{"formula": "BaCaZn2Bi2H2", "sg": "Pm", "case": "1 + 1 superlattice", "xc": "DFT-PBEsol", "formation energy [eV per atom]": -0.5}
{"formula": "InZrHfN", "sg": "P2/c", "case": "2 + 2 superlattice", "xc": "DFT-PBEsol", "volume [Å³ per atom]": 17}
{"formula": "L11 AgPt", "xc": "DFT-r2SCAN", "formation energy [eV per atom]": -0.1}
{"formula": "NbTi", "sg": "P-6m2", "case": "3 + 3 superlattice", "xc": "DFT-HSE06", "theoretical band gap [eV]": 0.0}
{"formula": "SnTi3", "sg": "Pm-3n", "xc": "DFT-HSE06", "theoretical band gap [eV]": 0.0}
{"formula": "PtRuV2", "sg": "Pmmm", "case": "2 + 2 superlattice", "xc": "DFT-r2SCAN", "volume [Å³ per atom]": 14}
{"formula": "ordered Cd0.5Hg0.5O", "sg": "Pmma", "case": "1 + 1 superlattice", "xc": "sX-LDA", "theoretical band gap [eV]": 0.0}
{"formula": "Pt2Co3Fe3", "sg": "Pmm2", "case": "1 + 1 superlattice", "xc": "PBEsol+DMFT", "largest lasting moment of a d shell in the paramagnet [μB]": 1.973, "largest instantaneous moment of a d shell [μB]": 2.487}
{"formula": "TiTaBi", "sg": "P4/nmm", "xc": "rev-vdW-DF2", "remark": "doubtful: the average over energy may be far from the value at the Fermi level itself, and can even change the other way", "density of states within about 0.4 eV of the Fermi level [states/eV per atom]": 0.734}
{"formula": "Pd2AgAl", "sg": "P4/mmm", "xc": "SevenNet-l3i5 (machine-learned potential)", "elastic constant C44 [GPa]": 40.71, "highest zone-centre vibration of the computed cell [cm⁻¹]": 361.8, "Poisson's ratio (Hill average)": 0.382, "longitudinal speed of sound in a polycrystal [km/s]": 4.659, "transverse speed of sound in a polycrystal [km/s]": 2.036, "elastic Debye temperature [K]": 272.7}
{"formula": "RhHf", "sg": "Pm-3m", "xc": "DFT-r2SCAN", "density of states within about 0.4 eV of the Fermi level [states/eV per atom]": 0.878}
{"formula": "NiPt4Fe3", "sg": "I4/mmm", "xc": "DFT-HSE06", "remark": "doubtful: it includes the strain energy of another functional's geometry", "formation energy [eV per atom]": -0.5}
{"formula": "Lu2La2SiGeO", "sg": "P4/mmm", "case": "2 + 2 superlattice", "xc": "SevenNet-l3i5 (machine-learned potential)", "bulk modulus [GPa]": 94}
{"formula": "Cr8NbTaHf2", "sg": "P-4m2", "case": "1 + 1 superlattice", "xc": "DFT-HSE06", "volume [Å³ per atom]": 14}
{"formula": "GaAlAg2O4", "sg": "P-3m1", "case": "1 + 1 superlattice", "xc": "PBEsol+D3", "theoretical band gap [eV]": 1.1}
{"formula": "Al4Au3Ba2As", "sg": "P-4m2", "xc": "DFT (LDA)", "remark": "doubtful: it includes the strain energy of another functional's geometry", "formation energy [eV per atom]": -0.7}
{"formula": "RuCoFe4Cr2", "sg": "P-4m2", "case": "1 + 1 superlattice", "xc": "DFT-r2SCAN", "remark": "doubtful", "magnetic moment [μB per atom]": 0.9}
{"formula": "Al3Ru2", "sg": "I4/mmm", "xc": "DFT-r2SCAN", "density of states within about 0.4 eV of the Fermi level [states/eV per atom]": 0.287}
{"formula": "NiPtO4", "sg": "P-3m1", "case": "1 + 1 superlattice", "xc": "HISS+SOC", "hole mass (harmonic mean over directions) [m_e]": 1.978}
{"formula": "TlLiBr4", "sg": "C2/m", "xc": "rev-vdW-DF2", "remark": "doubtful", "hole mass (harmonic mean over directions) [m_e]": 0.866}
{"formula": "Cu2GeSSe2", "sg": "Cmc2_1", "xc": "DFT-PBEsol", "formation energy [eV per atom]": -0.3}
{"formula": "Ti4Ag", "sg": "I4/mmm", "xc": "DFT-PBEsol", "density of states within about 0.4 eV of the Fermi level [states/eV per atom]": 1.165}
{"formula": "Ti2PbBaS6", "sg": "P4/mmm", "case": "1 + 1 superlattice", "xc": "PET-MAD-S 1.6 (machine-learned potential)", "volume [Å³ per atom]": 22}
{"formula": "PbLi2PH", "sg": "Cmcm", "xc": "DFT-PBEsol", "formation energy [eV per atom]": -0.2}
{"formula": "CuFeNb4", "sg": "P4/nbm", "case": "1 + 1 superlattice", "xc": "LAK", "density of states within about 0.4 eV of the Fermi level [states/eV per atom]": 0.950}
{"formula": "ordered Ti0.75Hf0.25", "sg": "P6_3/mmc", "xc": "PET-OMAD-S (machine-learned potential)", "volume [Å³ per atom]": 18}
{"formula": "BiMnNi6", "sg": "Fm-3m", "case": "1 + 1 superlattice", "xc": "optPBE-vdW", "density of states within about 0.4 eV of the Fermi level [states/eV per atom]": 0.909, "spin polarisation near the Fermi level [%]": 5.33, "largest spin moment on one atom [μB]": 3.410}
{"formula": "AgCuTh2As2O2", "sg": "P-4m2", "xc": "DFT-r2SCAN", "lattice constant a [Å]": 3.996, "lattice constant c [Å]": 8.775, "density [g/cm³]": 9.687, "mean distance to the nearest neighbour [Å]": 2.514, "mean distance from As to its 4 nearest neighbours [Å]": 2.618}
{"formula": "PtPdB", "sg": "Pmn2_1", "case": "1 + 1 superlattice", "xc": "DFT-PBEsol", "transverse speed of sound in a polycrystal [km/s]": 1.865, "elastic Debye temperature [K]": 269.5}
{"formula": "GaFeRuCr", "sg": "F-43m", "xc": "r2SCAN+SOC", "density of states within about 0.4 eV of the Fermi level [states/eV per atom]": 0.991, "largest spin moment on one atom [μB]": 2.236, "largest orbital moment on one atom, in size [μB]": 0.073}
{"formula": "A15 AuTa3", "xc": "DFT (LDA)", "density of states within about 0.4 eV of the Fermi level [states/eV per atom]": 1.123}
{"formula": "ZnCdCa2Se2S2", "sg": "Pm", "case": "2 + 2 superlattice", "xc": "DFT-r2SCAN", "electron effective mass [electron masses]": 0.24}